Calculated properties

crystal, functional, remark, potential energy at the permeation saddle point relative to infinite gas–sheet separation [eV]
one NH3 molecule on free-standing monolayer H-phase MoS2 with a seven-atom vacancy of one Mo and its six S neighbours, r2SCAN+rVV10, "r2SCAN+rVV10 missed its lab check on the few such cases measured; the empty opening is metastable; the gas bonds to the opening on its way, and may stay there; the molecule can also react with the sheet; only a gas that has settled in a well meets a barrier", -0.92